## cubic SmRh₃C(110) surface (space group Pm3̄m)
r2SCAN results
work function: 3.67 eV

## monoclinic SmNi₂Sn₂(010) surface (space group P2₁/m), NM calculation
r2SCAN results
work function: 4.24 eV

## cubic HfZrTc₂(210) surface (space group Fm3̄m)
r²SCAN+rVV10 results
work function: 3.98 eV

## hexagonal Zr₅CuPb₃(0001) surface (space group P6₃/mcm)
r²SCAN+rVV10 results
work function: 3.53 eV

## tetragonal Ta₄Ir(210) surface (space group I4/m)
r2SCAN results
work function: 4.46 eV

## hexagonal BaPd₃Cu₂(213̄2) surface (space group P6/mmm)
r²SCAN+rVV10 results
work function: 3.72 eV

## orthorhombic Sc₅Sn(010) surface (space group Cmcm)
r2SCAN results
work function: 3.60 eV

## tetragonal Pt₁₂Si₅(110) surface (space group I4/m)
r2SCAN results
work function: 5.10 eV

## B2 ScIr(110) surface (space group Pm3̄m)
PBEsol results
work function: 4.21 eV

## hexagonal Co₂Al₅(112̄0) surface (space group P6₃/mmc), NM calculation
r2SCAN results
work function: 4.33 eV

## YNbSi (space group P4/nmm), (001) surface
r²SCAN+rVV10 results
work function: 2.50 eV

## Sc4S (space group R-3m), (01-18) surface
r²SCAN+rVV10 results
work function: 3.42 eV

## trigonal Sc₆O(112̄1) surface (space group P3̄1m)
r²SCAN+rVV10 results
work function: 3.42 eV

## tetragonal YTaGe(001) surface (space group P4/nmm)
r2SCAN results
work function: 2.28 eV

## SrNbO3 (space group Pnma), (001) surface
r2SCAN results
work function: 2.75 eV

## CaBe2Ge2-type LaPt₂Ge₂(103) surface
r²SCAN+rVV10 results
work function: 4.05 eV